First-principles data

DFT (LDA) predicts that Pb2TiNbO6 [P4/mmm, #123] has a DOS near EF (about ±0.2 eV) of 0.245 states/eV per atom. DFT-PBE predicts that MnAg2Sn [Fm-3m, #225] (on the lattice of MnRh2Sn) has a DOS near EF (about ±0.2 eV) of 0.366 states/eV per atom, an average Fermi velocity of 6.770 10⁵ m/s, a spin polarisation of the electronic states near the Fermi level of -34.06 %, an elastic tensor component C11 of 186.8 GPa, an elastic tensor component C12 of 199.1 GPa and an elastic tensor component C44 of 96.30 GPa. DFT-PBEsol gives Mo2Ru5Co [Amm2, #38] a DOS near EF (about ±0.2 eV) of 0.897 states/eV per atom. DFT-PBEsol predicts that IrNiSi2 [Pmn21] (+1.5% biaxial strain in the (001) plane) has a DOS near EF (about ±0.2 eV) of 0.178 states/eV per atom, an energy difference ΔE with respect to the unstrained lattice of 6.216 meV atom⁻¹ and a mean in-plane stress σ∥ (positive = tensile) of 5.015 GPa. DFT-PBE gives LuCuSn [P63mc, #186] a DOS near EF (about ±0.2 eV) of 0.152 states/eV per atom. revPBE gives Mo2Co2NiSi4 [P3m1, #156] (+3% biaxial strain in the (0001) plane) (remark: doubtful: the k-mesh, or the interpolation on it, may be too coarse) a DOS near EF (about ±0.2 eV) of 0.649 states/eV per atom. DFT (LDA) gives SiIn [P63mc] a DOS near EF (about ±0.2 eV) of 0.511 states/eV per atom and an average Fermi velocity of 7.363 10⁵ m/s. revTPSS predicts that TaOS [Cmmm] has a DOS near EF (about ±0.2 eV) of 0.465 states/eV per atom.